Calculated properties

| Compound | Case | Functional | Remark | Result |
|---|---|---|---|---|
| the reaction Ru(acac)3* → Ru(CH3C(O)CHC(CH2)O)(acac)2* + H* on Ru(0001) precovered with 15.7 Zn per nm² | 1.59 nm² cell, acac: acetylacetonate | harmonic transition-state theory on RPBE//rev-vdW-DF2 | may be too fast, as any rise to the separated fragments isn't counted | log10 of the reaction probability per gas-surface collision at 300 °C -35.7 |
| surface reaction CO₂(a) → CO(a) + O(a) on the Si termination of tetragonal MoSi₂(112) in the presence of 7.3 preadsorbed O atoms per nm² | A = 1.24 nm² | harmonic transition-state theory on RPBE//rev-vdW-DF2 | the layer has a lower arrangement that the search missed; the surface itself rearranges; counts from the reactant's rearranged layer; the top may be too high, as its layer is in a higher form than the reactant's; may include a further rebuilding of the surface; any barrier to entering the layer is left out; only an estimate, as no saddle converged | log10 of the reactive uptake coefficient at 300 °C, excluding site blocking by the layer -14.1 |
| reaction Cu(P(CH3)3)(acac)* → Cu(P(CH3)3)* + acac* on Al-terminated θ-CuAl2(001) precovered with 2.7 CH3CH(CH2)CH3 per nm² | 1.83 nm² cell, acac: acetylacetonate | harmonic transition-state theory on RPBE//rev-vdW-DF2 | the layer rearranges into a higher form than its reference, and a lower one may exist; the search may have missed a lower arrangement of the layer; no saddle, as the path falls straight to the products; may be too fast, as any rise to the separated fragments isn't counted | log10 of the reactive uptake coefficient at 300 °C, excluding site blocking by the layer -7.7 |
| O₂* → 2O* step on Rh(111) precovered with N,N'-dimethylacetamidinate (Me-amd) at 2.5 per nm² | 1.57 nm² cell, Me-amd: N,N'-dimethylacetamidinate | harmonic transition-state theory on RPBE//rev-vdW-DF2 | any barrier to entering the layer is left out | log10 of the reactive uptake coefficient at 300 °C, excluding site blocking by the layer 0.0 |
| I2(ads) → 2 I(ads) on Ni/Si-terminated NiSi(111), O precoverage 13.0 nm⁻² | A = 1.16 nm² | harmonic transition-state theory on r2SCAN+rVV10//rev-vdW-DF2 | the same calculation in rev-vdW-DF2 missed its lab check on clean surfaces' barriers; the layer has a lower arrangement that the search missed; the surface itself rearranges; counts from the reactant's rearranged layer; the top may be too high, as its layer is in a higher form than the reactant's; may include a further rebuilding of the surface; any barrier to entering the layer is left out; only an estimate, as no saddle converged | log10 of the reactive uptake coefficient at 300 °C, excluding site blocking by the layer 0.0 |
| fragmentation of surface-bound Co(CO)₃(NO) into Co(CO)₃ and NO adsorbates on Si-terminated CoSi₂(111) after preadsorption of 5.4 × 10¹⁴ N atoms/cm² | A = 1.12 nm² | harmonic transition-state theory on RPBE//rev-vdW-DF2 | the layer has a lower arrangement that the search missed; the barrier may be too high, as the path starts above the reactants' lowest state; the saddle has no imaginary mode on a rigid slab; the surface itself rearranges; the layer rearranges into a higher form than its reference, and a lower one may exist; may include a further rebuilding of the surface; the layer is metastable | log10 of the reactive uptake coefficient at 300 °C, excluding site blocking by the layer -14.5 |
| dissociation of Si₂H₆* into SiH₃SiH₂* and H* on the Si-terminated (112) surface of tetragonal WSi₂ precovered with 14.5 Si/nm² | A = 1.24 nm² | harmonic transition-state theory on r2SCAN+rVV10//rev-vdW-DF2 | the same calculation in rev-vdW-DF2 missed its lab check on clean surfaces' barriers; the surface itself rearranges; the layer rearranges into a lower form than its reference; the search may have missed a lower arrangement of the layer | log10 of the reaction probability per gas-surface collision at 300 °C -0.8 |
| dissociation of adsorbed HI into adsorbed H and I on Mo(110) with 1.7 preadsorbed C₆H₆ per nm² | A = 1.75 nm² | harmonic transition-state theory on optB88-vdW//rev-vdW-DF2 | the same calculation in rev-vdW-DF2 missed its lab check on clean surfaces' barriers; any barrier to entering the layer is left out | log10 of the reactive uptake coefficient at 300 °C, excluding site blocking by the layer 0.0 |